Calculated properties

Hf$_4$Zr$_2$CN$_5$ (space group C2/m), neutral C-on-N antisite defect (site 3 of 3), periodic cell with 36 atoms
functional: r2SCAN
mean density of states in a window of roughly ±0.4 eV centred on E$_F$: 0.261 states/eV per atom